Simulation summary

Within GGA-PBEsol, Rb3K2CuP2 in R-3m is found to have a bulk elastic modulus of 20 GPa.
Within GGA-PBEsol, Sc₅CoGa₄ in P4/mmm is found to have a bulk elastic modulus of 91 GPa.
Within r²SCAN, AgInTe₄ in P1̄ is found to have a bulk elastic modulus of 28 GPa.
Cd₅HgS₃Se₃ in Cm was studied in PET-OMAD-S (machine-learned potential), where its bulk elastic modulus equals 54 GPa.
YNiAu in P21/c was studied in MACE-MPA-0 (machine-learned potential), where its bulk elastic modulus equals 97 GPa.
Within PET-OMat-S+D3(BJ) (machine-learned potential), CsRbNiBi₂ in Cmcm is found to have a bulk elastic modulus of 17 GPa.
Within PET-OMAD-S (machine-learned potential), Ta₂MoZn₂ in P4/mbm is found to have a bulk elastic modulus of 199 GPa.
Within HSE, Zr₆RuTe₂ in P6̄2m is found to have a bulk elastic modulus of 125 GPa.
BaMg6Ag2Au2 in Amm2 was studied in PET-OMAD-S (machine-learned potential), where its bulk elastic modulus equals 52 GPa.
Within GGA-PBEsol, ScPd₇As₂ in I4/mmm is found to have a bulk elastic modulus of 165 GPa.
Within HSE, La₂FeZnC in P4/mmm is found to have a bulk elastic modulus of 92 GPa.
TaV₂W₃ in P4/mmm was studied in GGA-PBEsol, where its bulk elastic modulus equals 261 GPa.
Mg₂Zn₃STe₄ in R3m was studied in GGA-PBEsol, where its bulk elastic modulus equals 48 GPa.
Within PET-OMat-S (machine-learned potential), Ti4Ru in R-3m is found to have a bulk elastic modulus of 132 GPa.
In the lab, Ta (Im-3m) shows a bulk modulus of 196 GPa (bcc, single crystal, 300 K, adiabatic). Within GGA-PBEsol, Ta in Im3̄m is found to have a bulk elastic modulus of 205 GPa.
Within HISS, YNiAlGa in Cmc2₁ is found to have a bulk elastic modulus of 101 GPa.